Within r2SCAN, GeSiON₂ in P2₁ is found to have a phonon cutoff frequency of 1119 1/cm, a maximum ωLO(Γ) of 1119 1/cm, an arithmetic mean of the phonon frequencies of 536 1/cm, a θD (from mean phonon frequency) of 1028 K, a largest phonon band gap of 175 1/cm and a zero-point vibrational energy (ZPVE) of 99.7 meV atom⁻¹.